Calculated properties

compound & symmetry & case & theory & remark & result \\
\hline
SrF2(111) & - & reaction Sr* + 2 F* + 2 PMe3(g) → Sr vacancy + SrF2(PMe3)2(g) at a top Sr atom (originally bonded to 7 F), lateral cell area of 1.29 nm² & rev-vdW-DF2//r2SCAN+rVV10 & not checked against measurements & overall reaction energy per atom removed 4.86 eV \\
first transition state in the aqueous cleavage of the Si-C bond of SiF3-CH2NH2 (a cluster model of a low-k film, as made or after a plasma) by OH⁻ & - & 3 further explicit waters, etchant at 1 mol/L, associative path; at this point: Si-O forms and H transfer & B3LYP-D4/C-PCM & - & Si–C distance to the leaving group 1.845 Å; magnitude of the imaginary wavenumber 64 cm^-1; forming Si–O bond distance 3.000 Å; entering group–reaction centre–leaving group angle 85 ° \\
uncovered (110) face of molybdenum & - & N atom (bonded to C and W, and to Mo of the surface; one of 2 alike) of intact adsorbed W(NtBu)2(NMe2)2, adsorbed at an areal density of 0.65/nm² & r2SCAN+rVV10 & partly dissociated, with a bond stretched by over 18%; at best metastable, as a reacted form is lower & N–C bond length 1.48 Å; N–W bond length 2.00 Å; length of the N-Mo bond to the substrate 1.99 Å; perpendicular height above the outermost heavy atom of the adsorbate-free substrate 2.3 Å \\
TS for the gas-phase reaction AlH(CH3)2 + CH3CH(CH3)OH → AlH(CH3CH(CH3)O)(CH3) + CH4, a protolysis & - & singlet-state reaction & ωB97X-D3(BJ) & - & magnitude of the imaginary wavenumber 1319 cm^-1; internuclear distance R(Al–H) of the additional bond between the two reactant fragments 1.80 Å; Al-H MBO (additional reactant–reactant bond) 0.14; total Hirshfeld charge of the reactant 1 fragment -0.04 e \\
wz-ZnO with Ge and compensating vacancies on 2.08% and 2.08% of the cation lattice sites, respectively & - & σ = 0, single SQS configuration, Zn46GeO48 & r2SCAN+rVV10 & this method missed its lab check & high-frequency dielectric constant perpendicular to the c axis 4.35; electronic dielectric constant along [0001] 4.42 \\
S-doped 3C-SiC (F-43m) with 3.12% of the C sites substituted (1.5×10²¹ cm⁻³) & - & periodic dopants in charge state q = 0, undoped lattice parameters from r2SCAN, w/o SOC & DFT (r2SCAN) & not checked against measurements; the mass is rough, as the band is strongly mixed & doped-to-undoped band velocity ratio at the Fermi surface, corrected for supercell band folding 0.99 \\
alpha-quartz SiO2 & P3221 & F on O's site next to Hf on Si's site, net spin 0 μB at charge +1 and 1 μB at charge 0, in a metastable form at charge +1 & DD-r2SCAN & it has rearranged away from the named sites; one charge is never the lowest (negative U) & ΔQ (+1/0) 6.67 amu^½ Å; largest atomic displacement between the +1 and 0 charge states 0.81 Å \\
adsorbed H atom on F-precovered Ru(0001), F precoverage 11.8 × 10¹⁴ cm⁻² & - & simulation cell of 1.02 nm² in the surface plane & optB88-vdW//rev-vdW-DF2 & the same calculation in rev-vdW-DF2 missed its lab check on clean surfaces & E_form (ref. H2(g)) 0.02 eV; change in adsorption energy relative to the clean surface (positive = weaker binding) 0.58 eV \\
MgZnO2 (Pmc21) with Ce on 3.12% of the Zn sites (6.6×10²⁰ cm⁻³) & - & ordered alloy, periodic array of neutral dopants, at the undoped r2SCAN lattice, no spin-orbit coupling & TASK on r2SCAN geometries & not checked against measurements & mean energy of the minority-spin Ce f level in the conduction band (above the valence band edge) 5.86 eV; bottom of the minority-spin Ce f level in the conduction band (above the valence band edge) 5.49 eV; top of the minority-spin Ce f level in the conduction band (above the valence band edge) 6.33 eV; filling of the minority-spin Ce f level in the conduction band 0.0 %; share on Ce of the minority-spin Ce f level in the conduction band 82 % \\
TaSi2 & #180 & vacancy-mediated Fe diffusion, substitutional on the Ta site, paired with V_Ta & DFT (r2SCAN) & not checked against measurements; an upper bound; a lower path may be missing; activation energies built on it missed their lab check & diffusion barrier along [010] 5.52 eV; upper limit on the migration energy for diffusion in all three dimensions 5.65 eV; maximum saddle-point energy of the dopant-moving jumps, with the lowest dopant–vacancy pair as zero 3.94 eV \\
Si0.5Ge0.5(100)-(2×1), with one Cl on each dimer atom & - & etch step (*Ge)GeCl3 + H(g) → *Ge• + GeHCl3(g) (H• breaking the last Ge-Ge back bond; once the site has reacted with 2 Cl2), at a site with one Ge that starts bonded to Cl at 2.17, Cl at 2.17, Cl at 2.19 and Ge at 2.57 Å, whose 2.57 Å bond breaks, 1.22 nm² cell & r2SCAN+rVV10 & this method missed its lab check on barriers; a lower path may exist; includes the strain of a crowded layer; one random arrangement of the alloy; semilocal DFT tends to lower or remove radicals' barriers & activation energy from the adsorbed state 0.25 eV; E(TS) − E(separated reactants) 0.19 eV; overall energy barrier (largest increase from any state to a subsequent one, including desorption) 0.35 eV \\
β-Ga2O3 & #12 & F–Ge defect pair (F_O–Ge_Ga), charge 0, on the O site with 3 Ga at 1.84 to 1.94 Å and the Ga site with 4 O at 1.84 to 1.87 Å, atom: Ga with 1 F at 1.84 Å and 5 O at 1.87 to 2.21 Å, 1.8 Å from the defect & r2SCAN ΔSCF & such values missed their lab check, which had only other elements & Ga 2p BE shift referenced to the same crystallographic site in the pristine host 0.20 eV; Ga 2p XPS chemical shift vs. the mean of all gallium sites in the defect-free crystal 0.15 eV; initial-state Ga 2p binding-energy shift with respect to the corresponding site in the pristine crystal 0.18 eV; final-state contribution to the Ga 2p core-level shift relative to the same site in the perfect crystal 0.02 eV \\
gaseous MnCp(CO)(NCMe) & - & name: (acetonitrile)(carbonyl)(cyclopentadienyl)manganese & PBE0-D3(BJ)//ωB97X-D3(BJ) & a ground state's spin is unsure & quintet–triplet electronic energy gap (EQ − ET) 0.29 eV \\
amorphous In-Ga-Zn oxide (In:Ga:Zn = 1:3:2) & - & O atom (bonded to 2 Ga and 1 Zn at 1.84 to 1.90 Å), defect-free, quenched sample 8 & LAK on r2SCAN geometries & such values missed their lab check; a learned potential made the glass & nuclear quadrupole coupling constant C_Q of ¹⁷O 5.47 MHz \\
HfO2 & Pca21 & Sc on Hf's site next to Si on Hf's site, charge 0, spin 1/2, about C1 symmetry, nucleus: Sc with 7 O at 2.03 to 2.57 Å, part of the defect, 2.57 Å from the atom with the most spin & hybrid DFT (HSE06) & not checked against measurements; a lower, rearranged state exists; the electron may be partly the host's own & scandium-45 quadrupole coupling constant (QCC) -33.5 MHz; η 0.34 \\
Nb & #229 & isolated 3.99 nm thick (110) slab, number of atomic layers: 17, T: 300 K, transport axis: [001] & DFT (r2SCAN) & not checked against measurements; a lower magnetic state may have been missed & ballistic conductance per width G/W at -0.2 eV relative to the Fermi level 97.5 G₀/nm; ballistic conductance per width G/W at -0.1 eV relative to the Fermi level 94.3 G₀/nm; ballistic conductance per width G/W at +0.1 eV relative to the Fermi level 83.8 G₀/nm; ballistic conductance per width G/W at +0.2 eV relative to the Fermi level 78.1 G₀/nm \\
a-InZnO (In:Zn = 1:1) & - & Zn atom (neighbours O at 1.82, 1.90 and 1.93 Å; nearest metal In at 3.02 Å; 2.03 Å from the defect) at an O vacancy (charge +2; the missing O was bonded to 1 In and 2 Zn; nearest metals Zn at 2.0 Å, In at 2.1 Å, Zn at 2.4 Å, Zn at 3.4 Å and Zn at 3.4 Å) & r2SCAN ΔSCF & not checked against measurements; a learned potential made the glass; includes a lasting rearrangement of the glass; without the cell's charged background, about 0.2 eV higher per unit of positive charge & XPS chemical shift ΔEb of the Zn 2p level relative to its mean in the defect-free film 0.90 eV \\
ZrF4* dissociation to ZrF3* + F* on the (110) face of Al-terminated D0₂₃ (ZrAl3-type) ZrAl3 & - & - & RPBE//rev-vdW-DF2 & - & energy barrier for the surface reaction from the adsorbed initial state 0.83 eV; transition-state energy referenced to the vapour-phase reactant -0.23 eV \\
ZrO2 & P42/nmc & Co on Zr's site & r2SCAN with HSE06 band edges & less sure for a partly filled d or f shell; a charge may not be stable; a lower state may be missing; an unsure finite-size correction; the host's gap may be too narrow; this method missed its lab check & transition level ε(-4/-5) measured from the VBM 5.71 eV; transition level ε(-4/-5) measured down from the CBM 0.00 eV \\
HfZrO4 & Pc & Mg on Hf's site next to a vacancy of O, polar orthorhombic phase, Hf and Zr in alternate (001) planes, charge +1, spin 1/2, on the O site with 2 Hf and 1 Zr at a mean 2.11 Å, about C1 symmetry, nucleus: Zr with 7 O at 2.10 to 2.22 Å, 2.15 Å from the atom with the most spin & hybrid DFT (HSE06) & this charge is never the stable one; the isotropic part lacks core polarization & axial hyperfine parameter b of ⁹¹Zr (defined by A∥ = a + 2b) 0.55 MHz \\
a-In–Ga–Zn–O with cation ratio In:Ga:Zn = 3:1:1 & - & In atom (bonded to 6 O; 3.97 Å from the defect) at an O vacancy (charge 0; the missing O was bonded to 1 In and 2 Ga; nearest metals In at 1.5 Å, Ga at 1.6 Å, Ga at 2.4 Å, Zn at 2.7 Å and In at 3.4 Å) & DFT (r2SCAN) & such values missed their lab check, which had only other elements; a learned potential made the glass & ¹¹⁵In C_Q 99 MHz; quadrupole asymmetry parameter η 0.35 \\
wurtzite GaN & - & Be–Sn defect pair (Be_Ga–Sn_Ga), charge 0, atom: Be with 4 N at 1.79 to 1.86 Å, part of the defect & DFT (r2SCAN) & - & Be Bader charge q (ground state) 1.71 e \\
β-Si3N4 & - & Hf–P defect pair (Hf_Si–P_Si), lowest-energy structure taken separately for each charge & DFT (r2SCAN) & not checked against measurements & min eig(Pij), elastic dipole tensor, q = +1, EF − E_VBM = 0 (positive for expansion) 6.8 eV; intermediate principal component of the defect elastic dipole in charge state +1, Fermi energy at the valence-band maximum, positive for a defect that expands the host 16.2 eV; P1 in the +1 charge state for EF = Ev (elastic dipole principal values ordered P1 ≥ P2 ≥ P3, positive for dilatation of the crystal) 19.4 eV \\
bare rutile GeO2(110) & - & reaction Ge* + Hhfac(g) → Ge(hfac)* + H* (on O) at a top Ge atom (originally bonded to 5 O), 1.43 nm² cell & ωB97M-V//r2SCAN+rVV10 & not checked against measurements; sensitive to the slab's thickness & reaction energy for uptake of the ligand -2.64 eV \\